Within harmonic transition-state theory on RPBE//rev-vdW-DF2, the decomposition of chemisorbed or physisorbed CH3CH(CH3)CH3 to surface-bound CH3C(CH3)CH3 and H on N/Ti-terminated TiN(100) is found to have a log10 kb (s⁻¹ per site, unit coverages) at 300 °C of 7.0 and a log₁₀ of the surface reaction probability per collision from the gas phase at 300 °C of -22.8.

the step Al(Me-amd)I2_ads → Al(Me-amd)I_ads + I_ads over Al/Co-terminated CoAl(110) (Me-amd: N,N'-dimethylacetamidinate) was studied in harmonic transition-state theory on r²SCAN+rVV10//rev-vdW-DF2 (remark: the same calculation in rev-vdW-DF2 missed its lab check on barriers; a bond is so stretched that an adsorbate may be little more than its pieces; the slab's lower magnetic state isn't used), where its log10 kb (s⁻¹ per site, unit coverages) at 300 °C equals 7.0.

the reaction WO2Cl2* + Al* → WO2Cl* + AlCl* on W(110) was studied in harmonic transition-state theory on r²SCAN+rVV10//rev-vdW-DF2 (remark: the same calculation in rev-vdW-DF2 missed its lab check on barriers; the barrier may be too low, as DFT didn't follow the whole path), where its log10 kb (s⁻¹ per site, unit coverages) at 300 °C equals 3.8.

the reaction Co(PF3)* → Co* + PF3* on Co(0001) was studied in harmonic transition-state theory on optB88-vdW//rev-vdW-DF2 (remark: the same calculation in rev-vdW-DF2 missed its lab check on barriers; no saddle, as the path falls straight to the products), where its log10 kb (s⁻¹ per site, unit coverages) at 300 °C equals 11.9.